Computed values

## thermal ALD of NbSi2 on Si-terminated NbSi2(10-12) from Nb(CH3O)5, then Si2Cl6, then H2, doses: 10 Pa for 2 s then 100 Pa for 10 s then 100 Pa for 10 s, with 5 s purges
a mean-field microkinetic model on rev-vdW-DF2 (worse than guessing on published processes) results
remark: this model missed its lab check; growth from the precursor alone may be false; the model has no sink for the precursor's carbon, so any that stays limits growth; saturation is unsure, as dense layers rebuild the surface; no growth of NbSi2, with solid NbC favoured; that may be false, as this functional puts deposition too far uphill; not yet steady
net growth per cycle (GPC) of Nb at 100 °C: 0.00 atoms/nm²
net growth per cycle (GPC) of Si at 100 °C: 0.00 atoms/nm²